First-principles data

amorphous In-Ga-Zn-O (In:Ga:Zn = 1:1:2), O atom (bonded to 1 In, 1 Ga and 3 Zn; to 1 In, 1 Ga and 2 Zn without the defect; 3.93 Å from the defect) at an O vacancy (charge 0; the missing O was bonded to 1 In, 1 Ga and 2 Zn; nearest metals Zn at 1.6 Å, In at 1.9 Å, Zn at 2.3 Å, Ga at 2.5 Å and Zn at 3.2 Å) | r2SCAN (remark: not checked against measurements; a learned potential made the glass; it may ionize in a larger cell; includes a lasting rearrangement of the glass; with the core hole its sign may differ) | initial-state oxygen 1s core-electron binding energy minus its mean value in the film without defects: 0.08 eV | initial-state chemical shift of the O 1s XPS binding energy from the same atom's defect-free value: 0.19 eV
reaction Ru(C2H5)Cp(CO)2* → Ru(cyclo[CCHCHCHCH])(C2H5)(CO)2* + H* on Ru(0001) precovered with 5.0 C2H5 per nm², surface cell area 1.59 nm² | RPBE//rev-vdW-DF2 (remark: the layer rearranges into a higher form than its reference, and a lower one may exist; the search may have missed a lower arrangement of the layer; it binds differently on the clean surface) | transition-state energy relative to that on the clean surface, both referenced to the gas phase: 3.31 eV
Cu [Fm-3m], O trapped at a vacancy, vacancies in equilibrium, under 1 bar each of H2O and H2, if no compound forms | r2SCAN+rVV10 on rescaled r2SCAN geometries (remark: not checked against measurements) | log₁₀ c_eq (dissolved O atoms per host atom, T = 100 °C): -35.9 | log₁₀ c_eq (dissolved O atoms per host atom, T = 400 °C): -20.3 | log₁₀ c_eq (dissolved O atoms per host atom, T = 800 °C): -12.8
perovskite SrTiO3:Ca (4 Ca_Sr per 8 f.u.), single SQS, (001) film under +2% biaxial strain, space group Pm, pseudocubic axes a ≤ b | PBEsol (remark: the same calculation in PBEsol on the r2SCAN+rVV10 structure missed its lab check; for one orientation of the dopants) | optical dielectric constant along the a axis: 5.32 | b-axis optical permittivity: 5.57 | optical permittivity ε_∞ along c: 5.87
gas-phase reaction TaF4(OtBu) → TaF3(OtBu) + F | a collision-limit estimate on ωB97M-V//PBE0-D3(BJ) (remark: not checked against measurements) | log10(k∞,max/s⁻¹) at 200 °C: -46.3 | log10(k∞,max/s⁻¹) at 300 °C: -35.0 | log10(k∞,max/s⁻¹) at 400 °C: -27.1
amorphous phase of Si2N2O, one triplet O2 molecule, transition state at a single cell's bottleneck: centre to nearest atom of the empty glass 1.54 Å, shortest guest–glass separation O···N 2.22 Å | r2SCAN+rVV10 (remark: a learned potential made the glass; the search can miss sites where the gas takes an electron or reacts; for the intact gas, which may also react with the glass; the gas reacts beyond the saddle) | QTAIM charge of the molecule: -0.26 e | integrated spin density on the molecule divided by the free-molecule value: 0.85 | length of the intramolecular bond (r_intra): 1.248 Å | displacement of the most displaced atom of the amorphous host: 0.72 Å | strain energy stored in the glass: 1.52 eV
the aqueous cleavage of the Zr-O bond of Zr(OH)3-OSi(OH)3 (a cluster model of a silicate of Zr) by HCl, 3 further explicit waters, etchant at 1 mol/L, its parts already together, a path on which the metal first binds the new group | PBE0-D3(BJ)/SMD//B3LYP-D4 (remark: this method missed its lab check; the vibrations don't confirm a saddle; includes the metal's uptake of water; the metal may hold too few waters; forms with a further bridge, which can be much lower, were left out) | Gibbs free energy change from the isolated reactants to transition state 3 (zirconium–oxygen bond scission) at 25 °C: -3.8 kJ mol⁻¹
SiF2* → SiF* + F* on Mo(110) already carrying 14.3 × 10¹⁴ Si adatoms/cm², surface cell area 1.12 nm² | r2SCAN+rVV10//rev-vdW-DF2 (remark: not checked against measurements) | reaction energy at infinite separation of the adsorbed species: -0.04 eV
a-Si3N4 with an areal density of 4.3 per nm² for NH2 and 4.3 per nm² for NH, dicarbonyl(methylcyclopentadienyl)(nitrosyl)molybdenum adsorbed on a full inhibitor layer of acetic acid (bound by AcOH + NH2* → C2H3O2* + NH3; 4.3 per nm²), 1.16 nm² supercell | ωB97M-V//r2SCAN+rVV10 (remark: not checked against measurements; one patch of a glass that a learned potential made; the slab has a lower form) | molecular adsorption energy (negative if bound): -1.01 eV
an adatom of P on free-standing monolayer 2H-MoTe2 | r2SCAN+rVV10+SOC (remark: such values missed their lab check) | (2+/+) thermodynamic transition level above the valence band edge: -0.54 eV | (2+/+) thermodynamic transition level below the conduction band edge: 1.57 eV | position of the +2/+1 defect transition level relative to E_vac: -5.48 eV | (+/0) thermodynamic transition level above the valence band edge: -0.11 eV | (+/0) thermodynamic transition level below the conduction band edge: 1.15 eV | position of the +1/0 defect transition level relative to E_vac: -5.06 eV
the reaction Me-amd* + H2O2* → HMe-amd* + OOH* on Rh(111), HMe-amd: N,N'-dimethylacetamidine, Me-amd: N,N'-dimethylacetamidinate | harmonic transition-state theory on rev-vdW-DF2 (remark: this method missed its lab check on barriers; further bonds break past the saddle) | log10 of the forward rate constant in s⁻¹ at 200 °C, per site at unit coverages: 12.7 | log10 of the forward rate constant in s⁻¹ at 300 °C, per site at unit coverages: 12.5 | log10 of the forward rate constant in s⁻¹ at 400 °C, per site at unit coverages: 12.4
the gas-phase ion-pair formation e⁻ + GeHI → GeH⁺ + I⁻ + e⁻ | ωB97M-V//ωB97X-D3(BJ) (remark: not checked against measurements) | minimum energy thermochemically required for the reaction at 0 K: 7.46 eV
amorphous GaZnO_x (Ga/Zn = 1/5), O atom (neighbours Ga at 1.88 Å (which has 4 O), Zn at 1.96 Å (4 O), Zn at 2.09 Å (4 O), Zn at 2.18 Å (4 O); 2.66 Å from the defect) at an O vacancy (charge +2; the missing O was bonded to 1 Ga and 2 Zn; nearest metals Zn at 2.3 Å, Zn at 2.6 Å, Zn at 2.7 Å, Zn at 2.7 Å and Ga at 3.1 Å) | r2SCAN (remark: such values missed their lab check; a learned potential made the glass; includes a lasting rearrangement of the glass) | ¹⁷O NMR quadrupolar coupling parameter C_Q: 3.70 MHz | quadrupolar asymmetry: 0.23
AlMe2Cl adsorbed on amorphous InGaZnO4 with 6.9 OH per nm², non-dissociative adsorption, θ = 0.86 nm⁻² | r2SCAN+rVV10 (remark: not checked against measurements; one small patch, and a learned potential made the glass; counts from the monomer, though the vapour can be largely dimers; the surface is metastable, as it has a lower form; a bond of the surface opens) | adsorption energy (negative if bound): -2.31 eV
CH2CHCH2 adsorbed on Ir(111) | rev-vdW-DF2 | shortest C-Ir distance (adsorbate C, surface Ir): 2.15 Å | longest carbon-hydrogen bond length in the adsorbate: 1.11 Å | adsorbate C–C bond length: 1.44 Å
Si–O bond scission in Si(CH3)(OH)2–OSi(OH)3 (low-k SiCOH cluster model) by HF together with H3O⁺ in water, reactants plus 3 explicit H2O, preformed etchant complex conc. 1 M, associative mechanism | ωB97M-V/SMD//B3LYP-D4 (remark: this method missed its lab check; in ωB97M-V/SMD it lies below a neighboring minimum, so is no barrier from that side) | TS3 free energy referenced to the free reactants (H transfer, 25 °C): 38.2 kJ mol⁻¹
wurtzite gallium(III) nitride, W_Ga defect, direction-averaged, defect charge +3, carrier-phonon scattering not included | PBEsol (partly with r2SCAN force constants) + T-matrix and Boltzmann transport (remark: the same calculation in r2SCAN missed its lab check on dopants that give free carriers; the defect's scattering is probably a little low; from a small supercell, whose images affect the defect strongly) | threshold defect concentration (10% decrease in lattice thermal conductivity κ_lat, 300 K): 3.1e+18 cm^-3 | threshold defect concentration (50% decrease in lattice thermal conductivity κ_lat, 300 K): 4.7e+19 cm^-3
gaseous PtCl(CO), name: carbonylchloroplatinum | binary-encounter-Bethe (BEB) theory on Hartree-Fock orbitals with an ωB97M-V threshold (remark: not checked against measurements; Hartree-Fock's electronic state may differ from DFT's) | peak electron-impact TICS: 11.3 Å² | electron kinetic energy at the ionisation cross-section peak (E_peak): 79 eV
tetragonal (P42/nmc) HfO2 with La on 12.5% of the cation sites, Ti on 6.25% of the cation sites and compensating vacancies on 3.12% of the O sites, stress-free, one quasi-random Hf26La4Ti2O62 cell | HSE06 (remark: not checked against measurements; the tetragonal cell is distorted, and is tetragonal only on average) | average high-frequency dielectric constant ε_∞: 4.41
gas-phase reaction cyclo[C(CH3)CH2CH2CH2CH] → cyclo[C(CH3)CH2CH2CHCH] + H | RPBE//PBE0-D3(BJ) (remark: not checked against measurements) | 298 K enthalpy of reaction: 316.5 kJ mol⁻¹
diamond cubic elemental silicon [Fd-3m, No. 227], O_i-In_Si pair, charge 0, spin 1/2, about Cs symmetry, nucleus: Si with 1 O at 1.62 Å, 2 Si at 2.30 Å and 1 In at 2.65 Å, with the most spin | PBEsol on HSE06 geometries | spin density integrated over the atom's Voronoi cell: 0.187 electrons
In2O3(111) (bixbyite phase, hydroxylated, 3.4 μ-OH/nm²) + 3.4 adsorbed HF/nm², 1.78 nm² surface cell | RPBE//r2SCAN+rVV10 (remark: a rebuilt layer, which a real surface needn't reach) | vacuum potential energy step change from the unmodified surface, relative to the deep-slab potential: 1.53 eV
α-cristobalite SiO2(101) surface with 4.9 single silanols/nm², etch step (*NH)SiF3 + HF(g) + H2O(g) → *NH2 + H2O(g) + SiF4(g) (HF breaking the last Si-N back bond, with H2O as the proton's relay), 1.63 nm² surface cell | rev-vdW-DF2//r2SCAN+rVV10 (remark: not checked against measurements) | ΔE_ads of the co-adsorbed reactant pair (negative if favorable): -1.27 eV | energy of the separated products relative to the separated reactants: -0.67 eV | relative energy of the adsorbed product state (separated reactants = 0): -1.29 eV | energy required to desorb both gaseous products: 0.62 eV
zincblende gallium(III) arsenide [F-43m, No. 216], O_As defect, charge state +1 | r2SCAN | mean Bader charge per atom for 3 Ga atoms lying 2.0 Å from the defect center: 0.90 e | Bader charge on a single Ga atom at 3.4 Å from the defect centre: 0.64 e | mean Bader charge per atom for 3 As atoms lying 3.6 Å from the defect center: -0.66 e | mean Bader charge per atom for 6 As atoms lying 3.9 Å from the defect center: -0.66 e | mean Bader charge per atom for 2 Ga atoms lying 4.3 Å from the defect center: 0.67 e | mean Bader charge per atom for 3 As atoms lying 4.5 Å from the defect center: -0.66 e